Calculated properties

HfSiO<sub>4</sub> (I4<sub>1</sub>/amd, tetragonal), Si-site Al, spin magnetic moments of 1 and 0 μB in charge states 0 and -1, respectively by DD-r2SCAN (remark: the same atoms are lower as another defect; such values missed their lab check) → emission width at 0 K (electron capture at charge 0) 0.61 eV
monoclinic ZrO2 (P21/c), interstitial H, net spin 0 μB at charge +1 and 1 μB at charge 0 by DD-r2SCAN (remark: one charge is never the lowest (negative U); the host also self-traps holes; such values missed their lab check) → emission width at 0 K (hole capture at charge 0) 0.56 eV
quartz (SiO<sub>2</sub>) (P3<sub>2</sub>21, trigonal), Ir in an interstitial position, total magnetization (μB): 2 for q = +1, 1 for q = 0, metastable minimum for q = +1 by HSE06 (remark: such values missed their lab check) → emission width at 0 K (electron capture at charge +1) 0.51 eV, emission width at 0 K (hole capture at charge 0) 0.53 eV
4H-SiC, Si interstitial, spin magnetic moments of 1 and 0 μB in charge states +3 and +2, respectively by HSE06 (remark: one charge is never the lowest (negative U); such values missed their lab check) → emission width at 0 K (electron capture at charge +3) 0.38 eV
GaN, O in an interstitial position, total magnetization (μB): 1 for q = -1, 0 for q = -2, metastable minimum for q = -2 by DD-r2SCAN (remark: one charge is never the lowest (negative U); such values missed their lab check) → emission width at 0 K (hole capture at charge -2) 0.45 eV
monoclinic HfO<sub>2</sub>, complex of H in an interstitial position and H in an interstitial position, total magnetization (μB): 1 for q = -1, 0 for q = -2, metastable minimum for q = -2 by DD-r2SCAN (remark: one charge is never the lowest (negative U); the pair isn't bound at some charges; one vibration describes it poorly; the host also self-traps holes; such values missed their lab check) → emission width at 0 K (hole capture at charge -2) 0.48 eV
beta-Si<sub>3</sub>N<sub>4</sub>, Si-site Au, spin magnetic moments of 1 and 0 μB in charge states 0 and -1, respectively by r2SCAN (remark: the spin is unsure; such values missed their lab check) → emission width at 0 K (electron capture at charge 0) 0.46 eV
monoclinic Ga<sub>2</sub>O<sub>3</sub>, oxygen divacancy, at O sites with 3 Ga neighbors (average 1.87 Å) and 3 Ga neighbors (average 1.87 Å), spin moment 1 μB in the +1 charge state and 0 μB in the 0 charge state, with the +1 charge state in a metastable structure by r2SCAN (remark: one charge is never the lowest (negative U); such values missed their lab check) → emission width at 0 K (electron capture at charge +1) 0.52 eV